Crystal	Symmetry	Case	Theory	Remark	Density of states within about 0.2 eV of the Fermi energy [states/eV per atom]
ordered NbW0.5Mo1.5	#35	(0 1 0)-oriented surface, 9.0 Å thick film	AM05	-	0.792
MnP-type NiSi	Pnma	(100) surface, 5.1 Å film	GGA-PBE	-	0.734
B20 PtAl	#198	(0 0 1)-oriented surface, 9.8 Å thick film	WC	-	0.297
ordered TiSi0.5Ge0.5	#12	(1 0 0)-oriented surface, 11.1 Å thick film	WC	-	0.599
TiTaRu2	P4/mmm	(110) surface, 6.5 Å film	r²SCAN	doubtful	0.707
B1 TiC	-	(0 0 1)-oriented surface, 12.9 Å thick film	PW91	-	0.131
HfTi2	#12	-	GGA-PBE	-	1.050
CaCo2As2	-	(101)-oriented film, thickness t ≈ 11 Å (ordered-cell indices), Ge substitution at the outermost As sites	GGA-PBEsol	-	0.824